Calculated properties

According to SCAN, BiInO2 (space group P6_3/mmc) has a volume per atom of 16.8 A^3/atom.
According to MACE-MPA-0 (machine-learned potential), HfSc2MgO6 (space group R-3) has a volume per atom of 12.5 A^3/atom.
At the CHGNet 0.3.0 (machine-learned potential) level, CsInBr2 (space group R-3m) (+2.25% biaxial strain in the (0001) plane) shows a volume per atom of 44.0 A^3/atom.
At the PET-OMat-S (machine-learned potential) level, Ga3In2BSb6 (space group Pmm2) shows a volume per atom of 29.8 A^3/atom.
According to GFN1-xTB (tight binding), Ga5InBAs7 (space group R3m) has a volume per atom of 22.6 A^3/atom.
At the PET-MAD-S 1.6 (machine-learned potential) level, Mg2Rb2H4ClF (space group I4/mmm) shows a volume per atom of 16.1 A^3/atom.
At the vdW-DF3-opt1 level, AgCuHgPbTe4 (space group I-4) shows a volume per atom of 32.6 A^3/atom.
At the HSEsol level, CdY3N (space group Pm-3m) shows a volume per atom of 21.9 A^3/atom.
According to DFT-PBEsol, Mo6GaGe (space group Pm-3) has a volume per atom of 14.8 A^3/atom.
At the DFT-r2SCAN level, V2CaO5 (space group Pmmn) shows a volume per atom of 12.4 A^3/atom.
At the DFT-PBEsol level, Cs2K2AgAuSb2 (space group P-1) shows a volume per atom of 36.2 A^3/atom.
At the DFT-r2SCAN level, ZnSiAsP (space group I212121) shows a volume per atom of 20.1 A^3/atom.
At the EAM (force field) level, CuAg3 (space group I4/mmm) shows a volume per atom of 16.0 A^3/atom.
At the vdW-DF3-opt2 level, SrCuGe3 (space group I4mm) shows a volume per atom of 19.9 A^3/atom.
At the DFT-HSE06 level, Cd2ZnS2Te (space group Imm2) shows a volume per atom of 26.5 A^3/atom.
At the r²SCAN+rVV10 level, CaSiSeO6 (space group P312) shows a volume per atom of 10.9 A^3/atom.